Simulation summary

compound & symmetry & theory & result \\
\hline
YPt$_{3}$Ge & #99 & DFT-PBEsol & product of λ and the phonons' mean square energy 70 meV²; logarithmic mean energy of the phonons that couple 11.5 meV \\
PaAu$_{2}$In & #225 & DFT-PBEsol & product of λ and the phonons' mean square energy 15 meV²; logarithmic mean energy of the phonons that couple 7.0 meV \\
SrMg$_{2}$Pt & #63 & DFT-PBEsol & product of λ and the phonons' mean square energy 84 meV²; logarithmic mean energy of the phonons that couple 11.4 meV \\
Ca$_{3}$Hg$_{2}$ & #127 & DFT-r2SCAN & product of λ and the phonons' mean square energy 37 meV²; logarithmic mean energy of the phonons that couple in r2SCAN 7.0 meV \\